## Tl2CuMnBr5 (space group Cmc21)
r2SCAN+U+rVV10 results
closest Cu–Br contact distance: 2.37 Å
closest Mn–Br contact distance: 2.66 Å
closest Tl–Br contact distance: 3.18 Å

## Ni1 Sn5 Y3 (space group P-62m)
r2SCAN results
closest Ni–Sn contact distance: 2.77 Å
closest Y–Ni contact distance: 2.91 Å
closest Sn–Sn contact distance: 3.05 Å

## N3 Sc2 Ta1 (space group Pnma)
r2SCAN results
closest Ta–N contact distance: 2.19 Å
closest Sc–N contact distance: 2.21 Å

## C11H13N5O4 (space group P2_1)
r2SCAN+rVV10 results
closest H–O contact distance: 1.00 Å
closest H–N contact distance: 1.02 Å
closest C–H contact distance: 1.08 Å
closest C–N contact distance: 1.31 Å
closest C–O contact distance: 1.40 Å

## Cr2 Mn3 Nb1 O24 P6 (space group P1)
r2SCAN+U results
closest P–O contact distance: 1.48 Å
closest Mn–O contact distance: 1.88 Å
closest Nb–O contact distance: 1.88 Å
closest Cr–O contact distance: 1.98 Å

## Mg1 O3 Pb1 (space group R3c)
r2SCAN results
closest Mg–O contact distance: 2.06 Å
closest Pb–O contact distance: 2.13 Å

## C22H20CoN6O10 (space group P-1)
r2SCAN+rVV10 results
closest Co–N contact distance: 2.08 Å

## Al16 Pd7 Zr6 (space group Fm-3m)
r2SCAN results
closest Pd–Al contact distance: 2.52 Å
closest Zr–Al contact distance: 2.92 Å

## O12 Pu3 Rb2 Ti1 (space group R-3)
r2SCAN+U results
closest Pu–O contact distance: 1.92 Å
closest Ti–O contact distance: 1.95 Å
closest Rb–O contact distance: 3.27 Å

## InBrCl4 (space group C2/c)
r2SCAN+rVV10 results
closest Br–Cl contact distance: 2.40 Å
closest In–Cl contact distance: 2.52 Å

## Na3 O6 Rh2 Tl1 (space group C2/m)
r2SCAN results
closest Rh–O contact distance: 2.08 Å
closest Tl–O contact distance: 2.27 Å
closest Na–O contact distance: 2.29 Å

## La3 Rh2 Zn1 (space group P4/mmm)
r2SCAN results
closest La–Rh contact distance: 3.07 Å
closest La–Zn contact distance: 3.25 Å

## Ir1 La1 Y1 Zn1 (space group F-43m)
r2SCAN results
closest La–Ir contact distance: 3.09 Å
closest Y–Ir contact distance: 3.09 Å
closest Y–Zn contact distance: 3.09 Å

## B2 Br8 Na1 Rb1 (space group R-3)
r2SCAN+rVV10 results
closest B–Br contact distance: 2.01 Å
closest Na–Br contact distance: 2.98 Å
closest Rb–Br contact distance: 3.62 Å

## Br12 Ca5 Ge1 (space group C2/m)
r2SCAN+rVV10 results
closest Ge–Br contact distance: 2.83 Å
closest Ca–Br contact distance: 2.88 Å

## C18H10Cl2N2O (space group P-1)
r2SCAN+rVV10 results
closest C–H contact distance: 1.08 Å
closest C–N contact distance: 1.15 Å
closest C–O contact distance: 1.22 Å
closest C–C contact distance: 1.38 Å
closest C–Cl contact distance: 1.72 Å

## Fe3 Pt6 Rh1 (space group P2_1/m)
r2SCAN results
closest Fe–Pt contact distance: 2.67 Å
closest Fe–Rh contact distance: 2.69 Å
closest Pt–Pt contact distance: 2.71 Å

## Cu4 Sc3 Si2 (space group P-62m)
r2SCAN results
closest Cu–Si contact distance: 2.46 Å
closest Cu–Cu contact distance: 2.51 Å
closest Sc–Cu contact distance: 2.64 Å

## B2 O6 Rb2 Ti1 (space group R-3m)
r2SCAN results
closest B–O contact distance: 1.38 Å
closest Ti–O contact distance: 1.97 Å
closest Rb–O contact distance: 2.83 Å

## Ca9Ge3N2 (space group P-3m1)
r2SCAN results
closest Ca–N contact distance: 2.29 Å
closest Ca–Ge contact distance: 3.38 Å

## Cs2 I6 In1 Sc1 (space group Fm-3m)
r2SCAN+rVV10 results
closest Sc–I contact distance: 2.87 Å
closest In–I contact distance: 3.23 Å
closest Cs–I contact distance: 4.32 Å

## Cm2SiAt2 (space group P-3m1)
r2SCAN+rVV10 results
shortest Cm–Si bond length: 2.94 Å
shortest Cm–At bond length: 3.29 Å

## Mo3 Nb1 V1 (space group Cmcm)
r2SCAN results
closest V–Mo contact distance: 2.68 Å
closest Mo–Mo contact distance: 2.71 Å
closest Nb–Mo contact distance: 2.72 Å

## Br6 La1 Np1 (space group P-6)
r2SCAN+U results
closest Np–Br contact distance: 3.07 Å
closest La–Br contact distance: 3.10 Å